DFT results

[r²SCAN] wurtzite ZnO, V_O-Cu_Zn, total spin moment of 1 μB in the +2 charge state and 0 μB in the +1 charge state (remark: such barriers missed their lab check, and real ones can be far lower): E_b,n (classical, CC diagram, q = +2 before capture) = 0.00 eV, Marcus activation energy for electron capture by the defect in charge state +2 = 0.00 eV, classical activation energy for hole capture at charge +1, from the CC diagram = 0.00 eV, hole capture barrier from Marcus theory (initial charge state +1) = 0.00 eV
[HSE] β-Ga2O3 [C2/m], interstitial H next to interstitial O, net spin 1 μB at charge 0 and 0 μB at charge -1, in a metastable form at charge 0 (remark: one charge is never the lowest (negative U); the carrier changes its orbital on the way; the host also self-traps holes; from an extrapolated curve; such barriers missed their lab check, and real ones can be far lower): classical activation energy for hole capture at charge -1, from the CC diagram = 0.01 eV
[HISS] m-HfO2, Cu_i-La_Hf, total spin moment of 1 μB in the -1 charge state and 0 μB in the -2 charge state (remark: one charge is never the lowest (negative U); such barriers missed their lab check, and real ones can be far lower): E_b,n (classical, CC diagram, q = -1 before capture) = 0.00 eV, Marcus activation energy for electron capture by the defect in charge state -1 = 0.00 eV
[r²SCAN] Hf1 O4 Zr1 [Pc], V_O-Ga_Hf, O position, neighbour shell 2 Hf + 1 Zr averaging 2.11 Å, spin moment 0 μB at q = -1, 1 μB at q = -2 (remark: such barriers missed their lab check, and real ones can be far lower): E_b,n (classical, CC diagram, q = -1 before capture) = 0.11 eV
[r²SCAN] 4H-SiC [P6_3mc], Ru_i, total spin moment of 0 μB in the +2 charge state and 1 μB in the +1 charge state (remark: the carrier changes its orbital on the way; from an extrapolated curve; such barriers missed their lab check, and real ones can be far lower): E_b,n (classical, CC diagram, q = +2 before capture) = 0.53 eV
[r²SCAN] α-Al2O3 [R-3c], Hg on Al's site, net spin 0 μB at charge -1 and 1 μB at charge -2 (remark: from an extrapolated curve; such barriers missed their lab check, and real ones can be far lower): E_b,n (classical, CC diagram, q = -1 before capture) = 0.06 eV, Marcus activation energy for electron capture by the defect in charge state -1 = 0.07 eV
[DD-r2SCAN] hexagonal GaN, V_N-Fe_Ga, overall spin moment 5 μB when the defect charge is +3, 4 μB when it is +2, metastable arrangement when it is +2 (remark: such barriers missed their lab check, and real ones can be far lower): classical activation energy for hole capture at charge +2, from the CC diagram = 0.05 eV, hole capture barrier from Marcus theory (initial charge state +2) = 0.06 eV
[HSE] α-quartz GeO2, Y_Ge, total spin moment of 2 μB in the +1 charge state and 1 μB in the 0 charge state (remark: it has rearranged away from the named sites; the same atoms are lower as another defect; the spin is unsure; the carrier changes its orbital on the way; a real capture probably passes through an excited state; one vibration describes it poorly; from an extrapolated curve; such barriers missed their lab check, and real ones can be far lower): classical activation energy for hole capture at charge 0, from the CC diagram = 0.05 eV
[HISS] diamond cubic Si, Ga_Si-B_Si, total spin moment of 0 μB in the 0 charge state and 1 μB in the -1 charge state (remark: the spin is unsure; from an extrapolated curve; such barriers missed their lab check, and real ones can be far lower): classical activation energy for hole capture at charge -1, from the CC diagram = 0.02 eV
[r²SCAN] monoclinic ZrO2, Se_O, oxygen site having 3 zirconium neighbours, mean distance 2.09 Å, excess of spin-up over spin-down worth 1 μB at charge +1 and 0 μB at charge 0 (remark: it has rearranged away from the named sites; one charge is never the lowest (negative U); such barriers missed their lab check, and real ones can be far lower): E_b,n (classical, CC diagram, q = +1 before capture) = 0.65 eV, Marcus activation energy for electron capture by the defect in charge state +1 = 0.92 eV
[HSE] rock-salt MgO, Re_Mg, total spin moment of 1 μB in the +4 charge state and 2 μB in the +3 charge state (remark: an unsure charge correction; the carrier changes its orbital on the way; such barriers missed their lab check, and real ones can be far lower): classical activation energy for hole capture at charge +3, from the CC diagram = 0.14 eV, hole capture barrier from Marcus theory (initial charge state +3) = 0.14 eV
[HSE] wurtzite AlN, H_i-Sc_Al, overall spin moment 0 μB when the defect charge is +1, 1 μB when it is 0, metastable arrangement when it is 0 (remark: one charge is never the lowest (negative U); the carrier changes its orbital on the way; from an extrapolated curve; such barriers missed their lab check, and real ones can be far lower): E_b,n (classical, CC diagram, q = +1 before capture) = 0.01 eV
[HSE] Ga1 In1 O4 Zn1 [P2/m], O_i-Hf_In, ordered cation arrangement, at the In site with 6 O nearest neighbours, mean distance 2.19 Å, net magnetization 1 μB in charge state 0 and 0 μB in charge state -1 (remark: one charge is never the lowest (negative U); such barriers missed their lab check, and real ones can be far lower): E_b,n (classical, CC diagram, q = 0 before capture) = 0.13 eV, Marcus activation energy for electron capture by the defect in charge state 0 = 0.11 eV, hole capture barrier from Marcus theory (initial charge state -1) = 0.11 eV